Calculated properties

formula & space group & case & functional & remark & result \\
\hline
single Mn adatom on Pt(111) with both in-plane lattice constants reduced by 3% & - & - & RPBE & not checked against measurements & minimum activation energy for surface diffusion by hopping 0.124 eV \\
monoclinic zirconium oxide & P2$_1$/c & pair made of substitutional Si on the Zr site and a F interstitial ($\mathrm{Si_{Zr}}$–$\mathrm{F_{i}}$), charge -1, C1 symmetry, local vibrational mode: the 3rd highest of 4 & RPBE at r2SCAN's lattice & its lab check passed, but had no case like this & ω$_{harm}$ 941 cm⁻¹ \\
low-cristobalite SiO$_2$(101) (single-silanol coverage: 4.9 nm⁻²) & - & band of the Si-O stretch of O bonded to B and Si (mixed with the bend of OH bonded to Si; motion of the slab's own bonds; one mode per cell) at the reacting site after the step O-H* + BCl3 → O-BCl2* + HCl, 1.6 nm² surface cell & DFT-PBEsol & not checked against measurements; the product may have lower forms; rough, from few k-points & IR intensity per cell summed over both in-plane directions 230 km/mol \\
antipolar orthorhombic ZrO$_2$ (space group Pbca) in which scandium substitutes for 3.12% of the cations and hydrogen for 1.56% of the anions & - & zero external stress, random alloy modelled by one Zr$_{31}$ScO$_{63}$H SQS & r2SCAN+rVV10 & not checked against measurements & energy above the polar orthorhombic phase (Pca2_1) -12.6 meV per formula unit \\